Simulation summary

[r2SCAN+U] MnCr₂SbO₈ (Cmmm, orthorhombic): electron occupation of the 3d subshell per manganese atom = 4.8, occupied Mn 3d band centre relative to E_F = -4.80 eV, electron occupation of the 3d subshell per chromium atom = 4.0, occupied Cr 3d band centre relative to E_F = -2.87 eV, electron occupation of the 5s subshell per antimony atom = 0.7, occupied Sb 5s band centre relative to E_F = -9.10 eV
[r2SCAN+U] Na₂BiPuO₆ (R3, rhombohedral): electron occupation of the 5f subshell per plutonium atom = 4.7, plutonium 5f band centre (filled states only, valence band top at zero) = -2.61 eV, electron occupation of the 2p subshell per oxygen atom = 4.7, oxygen 2p band centre (filled states only, valence band top at zero) = -2.79 eV